Calculations on Sb–O bond scission on electron attachment to gas-phase SbO giving Sb⁻ and neutral O with PBE0-D3(BJ)//ωB97X-D3(BJ) (remark: not checked against measurements) yield a 0 K thermochemical threshold energy of 2.96 eV.

Calculations on Al-site Ti at the [001] symmetric tilt Σ5 (310) boundary in the L1₂ intermetallic Al3Sc (Γ = 1/1.06 atoms/nm²) with RPBE (remark: not checked against measurements) yield a ΔE_seg for the lowest-energy segregation site, bulk Al3Sc substitutional reference (negative = attractive) of -1.26 eV.

With transition-state theory on r2SCAN+rVV10, we obtain for H2 adsorbed on a full inhibitor layer of butylphosphonic acid (bound by BuPO3H2 → PC4H10O3* + ½ H2; 5.4 per nm²) on bare W(110) (1.48 nm² cell, gas at 10 Pa) (remark: this method missed its lab check on layers' densities and losses) a log10(θ) at adsorption-desorption equilibrium for the intact molecule, 250 °C, reactions ignored of -10.2.

With r2SCAN+rVV10, we obtain for the P21/c monoclinic phase of HfO2 with Y dopants at 6.25% of cation sites and charge-neutralizing O vacancies at 1.56% of sites (fully relaxed Hf30Y2O63 supercell, one special quasi-random structure) a mean static k value at fixed strain of 17.1, a smallest principal component of the clamped static dielectric tensor of 14.3, a second-largest principal static permittivity at constant strain of 17.9 and a largest principal static dielectric constant at fixed strain of 19.2.